Computed values

Pd2Cu2InSn in I4mm / r²SCAN+rVV10 / density of states within about 0.2 eV of the Fermi level 0.380 states/eV per atom
CaLaAg2As2 in P-3m1 / DFT (PBEsol) / density of states within about 0.2 eV of the Fermi level 0.378 states/eV per atom / shear modulus (Hill average) 34.07 GPa / Young's modulus (Hill average) 87.53 GPa / elastic constant C11 145.0 GPa / elastic constant C12 61.39 GPa / elastic constant C13 46.60 GPa
VWIrCu in Pmmm / vdW-DF-cx / density of states within about 0.2 eV of the Fermi level 0.618 states/eV per atom / mean Fermi velocity 4.389 10⁵ m/s
CdGeSeTe in P3m1 / mTASK / density of states within about 0.2 eV of the Fermi level 0.286 states/eV per atom
Co5Al4Ge in P4/mmm, uniaxially strained by -0.5% along [001] / DFT (r2SCAN) / density of states within about 0.2 eV of the Fermi level 0.344 states/eV per atom / spin polarisation near the Fermi level 34.66 % / largest spin moment on one atom 0.751 μB / energy relative to the unstrained cell 0.228 meV/atom / uniaxial stress, positive in tension -1.163 GPa
TaVN in P-3m1, using the TaNbN cell parameters / DFT (PBEsol) / density of states within about 0.2 eV of the Fermi level 0.557 states/eV per atom / Drude plasma energy (mean over directions) 4.327 eV / Drude plasma energy (in the basal plane) 4.330 eV / Drude plasma energy (along c) 4.320 eV / resistivity times mean free path, ρλ (mean over directions) 12.27 10⁻¹⁶ Ω m² / resistivity times mean free path, ρλ (in the basal plane) 11.66 10⁻¹⁶ Ω m²
ScZrTi2P2 in I4mm / WC / density of states within about 0.2 eV of the Fermi level 0.757 states/eV per atom
Zr2Nb2CN3 in Cmmm / hybrid DFT (HSE06) / density of states within about 0.2 eV of the Fermi level 0.268 states/eV per atom
Nb2TaVC2 in Cm / hybrid DFT (HSE06) / density of states within about 0.2 eV of the Fermi level 0.229 states/eV per atom
VWSb4 in Cm / r²SCAN+SOC / density of states within about 0.2 eV of the Fermi level 0.469 states/eV per atom
HfWB2 in Amm2 / DFT (PBEsol) / density of states within about 0.2 eV of the Fermi level 0.171 states/eV per atom / mean Fermi velocity 5.126 10⁵ m/s / shear modulus (Hill average) 207.6 GPa / Young's modulus (Hill average) 497.9 GPa / Drude plasma energy (mean over directions) 3.415 eV / resistivity times mean free path, ρλ (mean over directions) 24.67 10⁻¹⁶ Ω m²
MnPd2Pb in Fm-3m / DFT (LDA) / density of states within about 0.2 eV of the Fermi level 0.569 states/eV per atom / mean Fermi velocity 5.448 10⁵ m/s / spin polarisation near the Fermi level -6.20 % / largest spin moment on one atom 3.892 μB